Calculations on MgCdZn2Te4 (P3m1) with r²SCAN+rVV10 yield a ΔHf of -0.63 eV atom⁻¹.

Calculations on O2Se3TeZr3 (Cm) with rev-vdW-DF2 yield a ΔHf of -1.89 eV atom⁻¹.